{"formula": "Ag9Cu", "sg": "Pmmm", "xc": "MGGAC", "calculated bandgap energy [eV]": 0.00}
{"formula": "HfTiAg", "sg": "I4mm", "xc": "PBEsol+DMFT", "calculated bandgap energy [eV]": 0.00}
{"formula": "K2GeCl6", "sg": "I4/m", "xc": "MS-B86bl", "calculated bandgap energy [eV]": 2.74}
{"formula": "ZrTaN2", "sg": "Pmma", "case": "on the lattice of TaNbN2", "xc": "TM", "calculated bandgap energy [eV]": 0.00}
{"formula": "CrPd₁₂Zn₃", "sg": "P4/mmm", "xc": "PBEsol+DMFT", "calculated bandgap energy [eV]": 0.00}
{"formula": "Ta₄Al", "sg": "Fmmm", "xc": "vdW-DF2", "calculated bandgap energy [eV]": 0.00}
{"formula": "CBr4", "sg": "I-42m", "case": "at 1 GPa", "xc": "LDA", "calculated bandgap energy [eV]": 2.57}
{"formula": "BaHfSb₂O₈", "sg": "P3̄m1", "xc": "HSE06", "calculated bandgap energy [eV]": 4.26}
{"formula": "Lu₂BiO₂", "sg": "I4/mmm", "case": "at p = 4 GPa", "expt.": "Lu2BiO2 (ThCr2Si2 type, I4/mmm) at ambient pressure: band gap 0 eV (a metal, no gap)", "xc": "PBEsol", "calculated bandgap energy [eV]": 0.00}
{"formula": "ordered In₀.₈Ga₀.₂P₀.₆As₀.₄", "sg": "Imm2", "case": "-1% (001) biaxial strain", "xc": "HSE06", "calculated bandgap energy [eV]": 1.00}
{"formula": "ScMn₃S₄", "sg": "R3̄m", "xc": "WC", "calculated bandgap energy [eV]": 0.00}
{"formula": "Hf₂Ni₂AlAs", "sg": "I4̄2d", "case": "ε_[001] = -1%, uniaxial", "xc": "evGW@r²SCAN", "calculated bandgap energy [eV]": 1.12}